Crystal, Case, Method, Remark, Result
α-cristobalite SiO2(101) with 4.9 single silanols per nm², "band of the rock of CH3 bonded to Si (the highest in wavenumber of 3 such; 3 modes per cell) at the reacting site before the step O-SiMe3* + AlCl3 → O-AlCl2* + SiMe3Cl (earlier: SiMe3(NMe2) binds at O-H and loses NMe2 as HNMe2), 1.6 nm² cell", DFT (PBEsol), not checked against measurements, absolute IR intensity A per cell (E-field perpendicular to the surface) 29 km/mol
bare Si(001)-2×1, "band of the Ge-H stretch of GeH3 bonded to Si (the higher in wavenumber of 2 such; one mode per cell) at the reacting site after the step GeH4(g) → GeH3* + H* (at the two atoms of one dimer (bare Si and bare Sn)), 2.4 nm² surface cell", DFT (PBEsol), "not checked against measurements; the product may have lower forms; rough, from few k-points", "IIR per cell (in-plane, x + y) 26 km/mol"